Simulation summary

According to B3LYP-D4/C-PCM, the first transition state in the aqueous cleavage of the Si-N bond of Si(OH)3-NH2 (a cluster model of silicon nitride) by water (helped by F⁻) (3 further explicit waters, etchant at 1 mol/L, associative path; at this point: Si-O forms) has an internuclear distance of the scissile Si–N bond to the leaving group of 1.920 Å, a magnitude of the imaginary frequency ν‡ of 134 cm-1, a bond-forming Si–O distance of 2.202 Å and an angle θ between the incipient bond and the bond to the leaving group (LG) of 172 deg.
At the ωB97M-V/C-PCM//B3LYP-D4 level, the formation of Si(OH)3(ONH2) and H2O from NH2OH and Si(OH)4 in aqueous solution (un-ionized molecules at 1 M in pure water, without explicit solvation) (remark: checked against only a few measurements) shows a Gibbs free energy of reaction at 25 °C of 16.9 kJ mol⁻¹.
At the optB88-vdW//rev-vdW-DF2 level, Mo(NH2)Cl3* rearrangement to Mo(HCl)(NH)Cl2* over Mo/N-terminated β-Mo2N(001) (remark: the same calculation in rev-vdW-DF2 missed its lab check) shows a transition-state energy relative to the adsorbed reactant of 2.82 eV.
According to r²SCAN+rVV10 with PBEsol's Born charges and ε∞, (Bi, F) co-doped rutile TiO2 with 1 Bi replacing Ti and 1 F replacing O in 8 formula units (most stable arrangement identified, unstressed, Cm (No. 8), ideal rutile frame with a ≤ b, mechanically clamped monodomain at 0 K) (remark: this method missed its lab check; undoped rutile TiO2 comes out much too soft) has a c-axis relative permittivity between −1 and +1 MV/cm of 67.0, a field-induced polarization at 1 MV/cm along c (stiffer field polarity) of 5.74 μC/cm2, an energy-storage density W at E = 1 MV/cm (E ∥ c, stiffer polarity) of 2.85 J/cm³, a P(1 MV/cm) − P(0) along c in the softer sense of 5.95 μC/cm2 and a W_st at 1 MV/cm (field along the softer of ±c) of 3.00 J/cm³.
At the hybrid DFT (HSE06) level, an iridium-on-zirconium substitution in monoclinic ZrO2 (space group P21/c) (ground-state structure at each charge state q) (remark: not checked against measurements) shows a relaxation volume in charge state 0 of -1.9 Å3.
According to r²SCAN+rVV10, the reaction Si-N + HCl → Si-Cl + H-N of one molecule with one Si-N bond in amorphous SiOCN with 11 at.% H (Si40O40N18C10H14 model) (at one 1.81 Å bond picked as typical, with the attacked Si bonded to 2 O and 2 N, and the leaving N to 3 Si at angles of 106° and 127° to the bond, at the transition state) (remark: the glass is a bond-switching model) has a partial charge of the attacked silicon from Bader analysis of 3.03 e, a net atomic charge of the leaving N from Bader analysis of -2.06 e, a net Bader charge on the reacting molecule's Cl of -0.66 e and a net Bader charge on the transferring H of 0.49 e.
According to DD-r²SCAN + one-dimensional multiphonon theory with HSE06 coupling, a rhenium-on-gallium substitution in Ga1 N1 (total magnetic moment 0 μB for q = +4 and 1 μB for q = +3) (remark: an unsure charge correction; other routes probably dominate; the repulsion is overstated; such values missed their lab check badly, and real capture can be far faster) has a direct MPE hole capture cross section at 300 K (initial charge +3) of 3.5e-24 cm².
According to RPBE//rev-vdW-DF2, the reaction CHCHCCO* → C2H2* + CCO* on Cu(111) has a transition-state energy relative to the adsorbed reactant of 1.27 eV.
According to DFT (r2SCAN), a pair made of an oxygen-on-phosphorus substitution and a missing gallium atom in Ga1 P1 (ground-state structure at each charge state q) (remark: not checked against measurements) has a defect relaxation volume in charge state -2 at E_F = E_VBM of -24.4 Å3, a relaxation volume in charge state -2 with the Fermi level at the conduction band minimum of -18.3 Å3, a strain derivative of the defect formation energy, dE_f/dε, for biaxial tension in the (001) plane, q = -2, E_F at the VBM of 154 meV/%, a dE_f/dε for uniaxial stress ∥ [110] (ε > 0 in tension, q = -2, E_F = E_VBM, min. over orientations) of 50 meV/% and a maximum strain derivative of the defect formation energy over orientations, uniaxial tension along [110], charge state -2, Fermi level at the VBM of 100 meV/%.
According to HSE06 on r²SCAN geometries, an In atom (bonded to 5 O; 3.86 Å from the defect) at an O vacancy (charge +2; the missing O was bonded to 4 In; nearest metals In at 2.4 Å, In at 2.5 Å, In at 2.6 Å, In at 3.1 Å and In at 3.2 Å) in amorphous indium gallium oxide with an atomic In:Ga ratio of 3:1 (remark: such values missed their lab check, which had only other elements; a learned potential made the glass; includes a lasting rearrangement of the glass) has a C_Q(¹¹⁵In) of 269 MHz.
At the HSE06 on r²SCAN geometries level, an In atom (bonded to 6 O; to 5 O without the defect; 3.83 Å from the defect) at an O vacancy (charge 0; the missing O was bonded to 3 In; nearest metals In at 1.5 Å, In at 2.0 Å, In at 2.3 Å, In at 3.4 Å and In at 3.6 Å) in amorphous-phase In2O3 (remark: such values missed their lab check, which had only other elements; a learned potential made the glass; it may ionize in a larger cell) shows a C_Q(¹¹⁵In) of -201 MHz.
At the a mean-field microkinetic model on optB88-vdW//rev-vdW-DF2 (worse than guessing on published processes) level, thermal ALD of Ni2Si on Ni-terminated δ-Ni2Si(100) (axes b < a < c) from Ni(dmap)2, then SiH3N(CH3)2 (doses: 10 Pa for 2 s then 100 Pa for 10 s, with 5 s purges, dmap: 1-dimethylamino-2-propoxide) (remark: this model missed its lab check; growth from the precursor alone may be false; the model has no sink for the precursor's carbon, so any that stays limits growth; saturation is unsure, as dense layers rebuild the surface; no growth of Ni2Si, with solid SiO2 favoured; that may be false, as this functional puts deposition too far uphill; not yet steady) shows a net GPC (Ni, 200 °C) of 0.015 atoms/nm² and a net GPC (Si, 200 °C) of 0.030 atoms/nm².
According to transition-state theory on rev-vdW-DF2//r²SCAN+rVV10, the reaction Ru(dmbd)(CO)3 → Ru(dmbd)(CO)2* + CO* (Ru(dmbd)(CO)3 = tricarbonyl(2,3-dimethylbutadiene)ruthenium) at a full inhibitor layer of trimethoxy(propyl)silane (bound by Si(nPr)(OMe)3 → SiC6H15O3* + ½ H2; 1.9 per nm²) on bare Ru(0001) slab (1.57 nm² periodic slab, gas held at 10 Pa) (remark: not checked against measurements; from a constrained structure, not a true saddle; the inhibitors move aside, over an unknown barrier; the top may be a constrained point on the way into the layer; with estimated vibrations) has a lg(k/s⁻¹) for the reaction starting from the adsorbed state, 250 °C of -17.6.
At the r²SCAN+rVV10 level, the etch step *InF + HF(g) → *InF-F + H (on 1 O) (HF splitting its H-F bond; once the site has reacted with 1 HF) on bare a-InGaZnO4 (at a site with one In that starts bonded to O at 1.98, O at 2.07, O at 2.15, O at 2.56 and F at 2.09 Å, 1.16 nm² cell) (remark: one patch of a glass that a learned potential made) shows an energy of the highest occupied state of the initial slab, referenced to vacuum of -6.80 eV, a vacuum-referenced lowest unoccupied eigenvalue of the slab prior to the step of -5.05 eV and an outward supercell dipole with surface-bound products minus that of the starting surface of -0.03 e Å.
At the scalar-relativistic MP2 level, the H–B pair (neutral atoms, isolated) (lowest state found, classical two-body scattering using the repulsive portion of V(R), COM collision energy) (remark: not checked against measurements) shows a σ_m at 100 eV of 0.352 Å², a σ_m at 300 eV of 0.108 Å² and a σ_m at 1000 eV of 0.0223 Å².
At the transition-state theory on optB88-vdW//r²SCAN+rVV10 level, the reaction Mo(MeCp)(CO)2(NO) → Mo(MeCp)(CO)(NO)* + CO* (Mo(MeCp)(CO)2(NO) = dicarbonyl(methylcyclopentadienyl)(nitrosyl)molybdenum) on bare W(110) (1.13 nm² cell, gas at 10 Pa) (remark: r2SCAN+rVV10 missed its lab check on sticking probabilities; the adsorbed molecule has a nearly broken bond; with estimated vibrations) shows a lg(k/s⁻¹) for the reaction starting from the adsorbed state, 250 °C of 8.1.